Simulation summary

AlIn$_{3}$La$_{12}$ (P4/mmm, #123), Ca$_\text{La}$ center (site 3 of 5), 1 out of 24 by PBEsol => electronic density of states near the Fermi level (within about 0.4 eV) 1.191 states/eV per atom
MgRhZn (I4mm, #107), Cd$_\text{Mg}$ center, 1 out of 9 by PET-MAD-S 1.6 (machine-learned potential) => energy of substitution 0.54 eV
MgPb3S4 (R-3m), (11-20) surface, 6.1 Å film by HSE06 => surface energy per unit area 0.51 J/m2
SrH2F4 (Fddd) by HSE06 => median optical transition energy E$_{med}$ 19.64 eV
zirconium molybdate (Pmn2$_{1}$, #31) by r2SCAN => calculated band-gap energy 3.56 eV
Co$_{3}$Fe$_{2}$Ga (P-3m1, #164) by PET-OMat-S (machine-learned potential) => E$_{f}$ -0.17 eV/atom
CdBr2 (C2/m) by LDA => calculated band-gap energy 2.55 eV [observed: CdBr2 (R-3m): band gap 4.5 eV]
CGaTa$_{2}$ MAX phase (P6$_{3}$/mmc, #194), Bi$_\text{Ga}$ center, 1 out of 8 by r2SCAN => unit cell dimension a 3.132 Å, unit cell dimension c 13.62 Å, mean distance between the dopant and its 12 nearest neighbours 3.017 Å, ΔV/V (per-atom volumes) 2.107 %
Co$_{2}$F$_{6}$Pb (P-31m, #162), neutral Pb$_\text{i}$ center, calculated in a cell of 27 atoms by MVS => total spin magnetic moment of the cell 18 μ_B, maximum site-projected spin moment 2.767 μ_B
CuIrS$_{2}$ (100) (P2/m, #10), 17.7 Å thick film by MVS => electron affinity χ 2.84 eV
CdMg$_{2}$O$_{7}$Zn$_{4}$ (R3m, #160), neutral V$_\text{O}$ center (site 2 of 7), calculated in a cell of 42 atoms by LDA => calculated widest band gap in the vicinity of the Fermi level 0.406 eV, calculated E$_{gap}$ (HOMO-LUMO) 0.406 eV
CuGeInO$_{4}$ (Cc, #9), Sn$_\text{Ge}$ center, 1 out of 4 by vdW-DF2 (remark: doubtful: it includes the strain energy of another functional's geometry) => energy of substitution 0.65 eV